{"formula": "monoclinic HfO₂", "sg": "No. 14", "case": "defect pair of an interstitial hydrogen atom and substitutional niobium on the hafnium site, C1-symmetric defect with net charge -1", "xc": "DFT-r2SCAN", "length of the defect's H-Nb bond [Å]": 1.770, "net integrated spin magnetization [μ_B]": 1}